Cs3Al2F9 (P63/mmc, No. 194)
functional: r2SCAN shifted to the HSE06 gap
E_onset (direct absorption, α = 1/μm): 9.54 eV
calculated energy difference ΔE (absorption onset minus band gap): 0.32 eV
E_onset (direct absorption, α = 10/μm): 10.45 eV
direct optical absorption coefficient α at λ = 589 nm: 0.00 per μm
ideal solar conversion efficiency of a 0.5 micron thick PV cell without phonon-assisted absorption: 0.0 %